compound & space group & functional & Ce(III) 5d level depth below E$_{C}$ (est.) [eV] \\
\hline
LaSiO3F & P-62c & PBEsol, at the ground state's structure & 0.59 \\
Al$_{3}$LaSrO$_{7}$ & Cmm2 & r2SCAN+U, at the ground state's structure & 0.44 \\
LaNaCs$_{2}$H$_{6}$ & Fm-3m & r2SCAN+U, at the ground state's structure & 0.44 \\
AlY$_{3}$O$_{6}$ & Cmc2$_{1}$ & r2SCAN+U, at the ground state's structure & 0.81 \\
GdTl$_{3}$I$_{6}$ & C2 & PBEsol, at the ground state's structure & 0.87 \\
Ga$_{3}$LaBaO$_{7}$ & Cmm2 & PBEsol, at the ground state's structure & -0.56 \\
Ca2AlO3Br & P4/nmm & PBEsol, at the ground state's structure & 1.09 \\
paralstonite Ba$_{0.5}$Ca$_{0.5}$CO$_{3}$ & - & r2SCAN+U, at the ground state's structure & 1.13 \\